Within r2SCAN+rVV10, trigonal KCrTe2 in P-3m1 (remark: the magnetic order is undecided) is found to have a maximum atomic magnetic moment μ_max of 3.22 μB, a μ_0M_s of 0.00 T and an E(lowest non-FM order) − E(FM) of -1 meV per magnetic atom. Within DFT (r2SCAN), tetragonal RbF2 in I4/mmm (remark: the magnetic order is undecided) is found to have a maximum atomic magnetic moment μ_max of 0.48 μB, a μ_0M_s of 0.00 T and an E(lowest non-FM order) − E(FM) of 0.0 meV per magnetic atom. hexagonal SrMnO3 in P63/mmc was studied in r2SCAN+U, where its maximum atomic magnetic moment μ_max equals 2.52 μB, its μ_0M_s equals 0.00 T and its E(lowest non-FM order) − E(FM) equals -115 meV per magnetic atom. Experimentally, SrMnO3 (cubic perovskite, Pm-3m) has an ordered moment of 2.6 μB (for Mn). Within r2SCAN+U, Lu2MnCrO7 in C2 is found to have a maximum atomic magnetic moment μ_max of 2.62 μB, a μ_0M_s of 0.48 T and an E(lowest non-FM order) − E(FM) of 1 meV per magnetic atom. Within DFT (r2SCAN), orthorhombic Cs2KOsO6 in Fmm2 is found to have a maximum atomic magnetic moment μ_max of 0.80 μB and a μ_0M_s of 0.06 T. Within r2SCAN+rVV10, orthorhombic K2CrP2 in Ibam is found to have a maximum atomic magnetic moment μ_max of 1.80 μB, a μ_0M_s of 0.00 T and an E(lowest non-FM order) − E(FM) of -40 meV per magnetic atom. Ca5Co3O8 in F222 was studied in r2SCAN+U, where its maximum atomic magnetic moment μ_max equals 2.63 μB, its μ_0M_s equals 0.00 T and its E(lowest non-FM order) − E(FM) equals -8 meV per magnetic atom. tetragonal Re6Al3As in P4/nmm was studied in DFT (r2SCAN), where its maximum atomic magnetic moment μ_max equals 0.32 μB, its μ_0M_s equals 0.00 T, its absolute value of the spin polarization at E_F equals 0.0 % and its E(lowest non-FM order) − E(FM) equals -1 meV per magnetic atom. monoclinic RbReBr5 in C2/m was studied in r2SCAN+rVV10 (remark: the magnetic order is undecided), where its maximum atomic magnetic moment μ_max equals 1.96 μB, its μ_0M_s equals 0.16 T, its absolute value of the spin polarization at E_F equals 100 % and its E(lowest non-FM order) − E(FM) equals 1 meV per magnetic atom. Within r2SCAN+U, Ni9O10 in P-1 is found to have a maximum atomic magnetic moment μ_max of 1.66 μB, a μ_0M_s of 0.00 T and an E(lowest non-FM order) − E(FM) of -68.4 meV per magnetic atom. Within r2SCAN+rVV10, tetragonal Cu2Mn3Te4 in I-42m is found to have a maximum atomic magnetic moment μ_max of 4.26 μB, a μ_0M_s of 0.00 T and an E(lowest non-FM order) − E(FM) of -230 meV per magnetic atom. Within DFT (r2SCAN), hexagonal La8Ni8I3 in P-6m2 is found to have a maximum atomic magnetic moment μ_max of 0.06 μB, a μ_0M_s of 0.01 T, an absolute value of the spin polarization at E_F of 3 % and an E(lowest non-FM order) − E(FM) of 9 meV per magnetic atom.